Computed values

With DD-r2SCANH with spin-orbit coupling, we obtain for monoclinic Al₃NbO₄(PO₄)₂ (P2/c) a calculated E_gap of 9.36 eV.

With HSE06+D3, we obtain for monoclinic K₃Al₂SbTe₃ (C2) a calculated E_gap of 2.27 eV.